Task: estimate the transition-state theory on r2SCAN+rVV10 (no better than guessing on published processes) result for the initial uptake of pentakis(dimethylamido)tantalum after the inhibitor bis(dimethylamino)dimethylsilane (100 Pa; a layer with a one-molecule gap in each cell wherever it stays) on pair of bare Cu(111) and, as its reference, amorphous SiO2 with 4.1 OH/nm² (at 10 Pa precursor) (remark: this method missed its lab check on sticking probabilities; first steps on ideal surfaces, not a film's selectivity; one patch of a glass that a learned potential made; the slab has a lower form; this approach missed its lab check on selectivity; uptake on Cu(111) may be too high; uptake on SiO2 may be too high).
Answer: orders of magnitude by which uptake on Cu(111) is faster than on SiO2 at 150 °C 1.4, orders of magnitude by which uptake on Cu(111) is faster than on SiO2 at 250 °C 2.1 and orders of magnitude by which uptake on Cu(111) is faster than on SiO2 at 350 °C 2.4